* Ge<sub>2</sub>SiN<sub>4</sub> (R-3, #148): the study of doping limits (r2SCAN, against HSE06's band edges) p-type doping limit above the VBM 0.28 eV, upper limit of the Fermi level under n-type doping, measured down from the CBM 0.09 eV